W2SSe3 (C2/m) by r2SCAN+D3(BJ) => unit-cell edge length a 26.49 Å, b lattice parameter 3.266 Å, unit cell dimension c 5.654 Å, density 8.836 g/cc, average nearest-neighbor distance 2.467 Å, β (conventional cell) 101.9 degrees
trigonal Cu<sub>2</sub>InGaO<sub>4</sub> (P-3m1) by GGA-PBEsol (remark: doubtful) => average electronic part of the relative permittivity 5.712, mean long-wavelength refractive index 2.390
TiTa2NbAl12 (Pmmm), Zr substituting for Ta, 1 in 4 by r²SCAN => unit-cell edge length a 3.841 Å, b lattice parameter 7.676 Å, unit cell dimension c 8.604 Å, mean dopant–neighbour distance over the 12 closest atoms 2.855 Å, change in cell volume per atom 1.325 %
α-quartz germanium dioxide (0001) surface (P3<sub>1</sub>21), 13.4 Å film by GGA-PBE => CBM depth below vacuum 5.1 eV
tetragonal HZO (I4<sub>1</sub>/a), neutral V<sub>Hf</sub> center, 24-atom cell by r²SCAN => average outward breathing displacement of the defect's nearest neighbours 0.117 Å, largest host-atom relaxation distance 0.207 Å
orthorhombic WMoSi<sub>4</sub> (Cmmm) by GGA-PBE => frequency of the lowest Γ-point optical mode (negative values denote imaginary frequencies) 173.3 cm⁻¹
SnGe (F-43m), (110) surface, 10.8 Å film, hydrogen-capped by GGA-PBE => CBM depth below vacuum 3.9 eV
Sb2SeS2 (Pnma) by MACE-MPA-0+D3(BJ) (machine-learned potential) => E<sub>f</sub> -0.4 eV per atom